Calculated properties

Within HSE06, the (100) surface of tetragonal Zr₄NbN₄ (space group I4/m) (3.5 Å film) is found to have a DOS within ~0.2 eV of E_F of 0.550 states/eV per atom.
Within HSE06, the (001) surface of orthorhombic Au₈AgIn₂ (space group Immm) (5.9 Å film) (remark: doubtful) is found to have a DOS within ~0.2 eV of E_F of 0.205 states/eV per atom.